Calculated properties

hexagonal In2 Sn1 Ti12 Tl1 (space group P-6m2); LDA (VWN); computed bandgap energy 0.00 eV
LaInGa (space group P-6m2), on the lattice of LaHgGa; DFT-PBEsol; density of states N(E) averaged over approximately E_F ± 0.2 eV 0.553 states/eV per atom; average electron speed at the Fermi level 5.026 10⁵ m/s
cubic Ge1 Mg4 O8 Si1 (space group F-43m), lattice fixed to that of Mg4SnSiO8; DFT-r2SCAN; isotropic shear modulus μ (Hill approximation) 100.3 GPa; isotropic Young's modulus in the Voigt–Reuss–Hill (VRH) scheme 241.2 GPa; single-crystal elastic constant C11 237.9 GPa; single-crystal elastic constant C12 83.51 GPa; single-crystal elastic constant C44 119.5 GPa
cubic Mn1 S2 (space group Pa-3); RPBE; net magnetization 0.34 μB per atom
cubic Ba1 Dy1 O6 Sb1 Sr1 (space group F-43m); MACE-MPA-0 (machine-learned potential); formation enthalpy -2.82 eV/atom
tetragonal O4 Si1 Zr1 (space group I41/amd); WC; computed smallest valence-to-conduction band gap at the same k-point 4.827 eV
trigonal B1 In1 N3 Sc1 (space group P-3m1); DFT-r2SCAN (remark: doubtful); density of states N(E) averaged over approximately E_F ± 0.4 eV 0.183 states/eV per atom
rutile NbO2, at 6 GPa; LDA (VWN); density of states N(E) averaged over approximately E_F ± 0.2 eV 0.482 states/eV per atom
orthorhombic Ba1 O6 Sr1 Ti2 (space group Pmm2), +0.8% [001] uniaxial strain; DFT-r2SCAN; cell volume per atom 12.5 Å³ per atom
trigonal Ge2 Sc2 Te5 (space group P-3m1); DFT-HSE06; computed bandgap energy 1.02 eV
rhombohedral Nb1 O6 Pb1 Ti2 (space group R32); DFT-PBE; ρ_calc 6.810 g cm⁻³; ⟨d_NN⟩ 2.006 Å; lattice parameter a 5.715 Å; cell length c 12.72 Å; mean distance between the niobium site and the 3 closest atoms 1.992 Å
HfWSi (space group P3m1); vdW-DF2; frequency of the lowest Γ-point optical mode (negative values denote imaginary frequencies) 99.80 cm^-1
Mn2Ni2SiGe (space group Pmc21); DFT-PBE; formation enthalpy -0.36 eV/atom
rhombohedral Al3 O6 Y1 (space group R3); PET-OMat-S (machine-learned potential); cell volume per atom 9.9 Å³ per atom
InGa2As2Sb (space group Imm2); PET-OMat-S (machine-learned potential); isotropic shear modulus μ (Hill approximation) 28.26 GPa; isotropic Young's modulus in the Voigt–Reuss–Hill (VRH) scheme 71.22 GPa; Voigt-Reuss-Hill Poisson ratio ν_VRH 0.260; Vickers hardness predicted by an empirical model 4.267 GPa; longitudinal sound velocity v_l (polycrystalline) 4.071 km/s; polycrystalline shear wave velocity 2.318 km/s
rhombohedral Al2 La1 O6 Y1 (space group R32); rSCAN; computed smallest valence-to-conduction band gap at the same k-point 5.181 eV